At the r2SCAN level, La3Mg7Ir4 (C2/m) shows a crystal density of 7.48 g/cm^3, an energy relative to the most stable decomposition products of 35 meV/atom, an atomization energy per atom of 4.22 eV/atom and a density of states at the Fermi level of 0.40 per eV per atom.